Calculated properties

Q: What does a learned potential, Reuss's bound at 300 K, on a structure that the potential relaxed and DFT didn't give for Cu2ZnGa (space group Pnma)?
A: The MLFF Reuss bound on the bulk modulus at T = 300 K is 107.7 GPa.

Task: estimate the PBEsol result for Au3PbSi (space group Amm2).
Answer: net magnetic moment μ 0.00 μB per atom

Task: estimate the r2SCAN result for pseudowollastonite (CaSiO3) (space group C2/c, monoclinic) (remark: without LO-TO splitting).
Answer: maximum zone-center phonon frequency (no LO-TO splitting) 1171 cm^-1

Task: estimate the HSE06 result for orthorhombic Sn2SrCl6 (space group P2_12_12_1, orthorhombic).
Answer: computed lowest direct bandgap 4.36 eV

Task: estimate the r²SCAN+rVV10 result for rhombohedral Cr2MgO7 (space group R-3, rhombohedral).
Answer: density 2.53 g/cm³, energy above the convex hull of competing phases 18 meV atom⁻¹ and cohesive energy per atom 4.97 eV atom⁻¹

Task: estimate the HSE06+D3 result for rhombohedral ordered HgSe0.5S0.5 (space group R3m, rhombohedral).
Answer: computed Eg 0.00 eV

Q: What does optB88-vdW give for orthorhombic SbICl2 (space group Immm, orthorhombic)?
A: The net magnetic moment μ is 0.00 μB per atom.

Q: What does PBEsol give for monoclinic Hf3SrS6 (space group C2/m, monoclinic) (wavelength: 633, thickness: 10)?
A: The CIE b* is -12, the CIE 1976 a,b chroma is 17, the flat-surface solar absorptance is 62 %, the visible light transmittance of a film 10 nm thick is 71 %, the spectral bandwidth of optical hyperbolicity is 1.03 eV and the 633 nm reflectivity contrast between light polarizations is 9 points.

Task: estimate the r²SCAN, for the best-conducting or the mean polarisation result for CaGaSi (space group P-6m2) (remark: above a zero of ε1 at 0.94 eV that is too damped to count).
Answer: lowest plasmon energy for the most conductive or the average polarisation 13.70 eV

Q: What does HSE06 give for orthorhombic MnMgSeS (space group Pmm2, orthorhombic)?
A: The computed lowest direct bandgap is 3.57 eV.

Q: What does r²SCAN+rVV10 give for trigonal PdO2 (space group P-3m1, trigonal)?
A: The net magnetic moment μ is 0.00 μB per atom.

Q: What does r2SCAN give for KNbO3 (space group R3)?
A: The net magnetic moment μ is 0.00 μB per atom.